Simulation summary

We ran BEEF-vdW on a (110)-oriented surface of Rh2ZrHf3 (space group P4/mmm) (film 4.6 angstroms in thickness) and found that its calculated band gap is 0.00 eV.

When a neutral Cd interstitial in CdZn3O4 (space group P21) (32-atom cell, from the pure elements) is calculated with r2SCAN+rVV10, the defect formation enthalpy ΔHf is 1.84 eV.

When an In atom occupying a Cd lattice site (site 3 of 3) in Zn4HgCd3S8 (space group Pm) (1/6 substitution) is calculated with r2SCAN+D3(BJ)+SOC, the energy of substitution is 0.98 eV.

When a (100)-cut slab of ScGeTe (about 10 Å thick, orientation given in the ordered crystal's axes, with selenium in place of the outermost tellurium) is calculated with SCAN+rVV10, the workfunction is 4.24 eV.